{"compound": "monoclinic hafnium oxide", "space_group": "#14", "system": "F_i center, charge -1, atom: Hf with 7 O at 2.05 to 2.29 Å and 1 F at 2.14 Å, 2.1 Å from the defect", "method": "PBEsol ΔSCF on r2SCAN geometries", "remark": "such values missed their lab check, which had only other elements; the frozen core may make Hf's shifts 10 to 20% too large", "core-level Hf 4f binding-energy shift (relative to the perfect crystal) [eV]": -0.18}
{"compound": "Ta-site K in amorphous TaN", "system": "average over sites", "method": "PBEsol on r2SCAN geometries", "remark": "not checked against measurements; a learned potential made the glass; other atoms move most in some hops; some hops don't start from their lowest state; only 1 site gave a value; sites were chosen for an easy hop of the host's atom", "barrier to hop into a neighbouring Ta vacancy [eV]": -0.03}
{"compound": "amorphous-phase InGaZnO4", "system": "O atom (bonded to 2 In and 1 Ga; 2.77 Å from the defect) at an O vacancy holding one H (charge +1; as H on metal; the missing O was bonded to 3 In; nearest metals In at 2.0 Å, In at 2.1 Å, In at 2.3 Å, Zn at 3.1 Å and In at 3.1 Å)", "method": "HSE06 on r2SCAN geometries", "remark": "such values missed their lab check; a learned potential made the glass", "quadrupole coupling C_Q of ¹⁷O [MHz]": 5.12}
{"compound": "H out-diffusion at Si-terminated CoSi2(111)", "system": "the most weakly bound atom of an adsorbed layer of 10.1 H atoms/nm² (5 per cell), with the others left on the surface, from its most stable site up to 2.58 Å deep to that on the surface, no tunneling", "method": "r2SCAN+rVV10 + harmonic transition-state theory on rescaled rev-vdW-DF2 geometries and vibrations", "remark": "not checked against measurements; the thin clean slab is slightly more stable with its upper planes slid; rough, as the saddle is mainly a motion of other atoms; the saddle leads to a state with another adatom moved", "log10 of the rate constant in s⁻¹ (200 °C)": 7.4, "log10 of the rate constant in s⁻¹ (300 °C)": 8.4, "log10 of the rate constant in s⁻¹ (400 °C)": 9.1}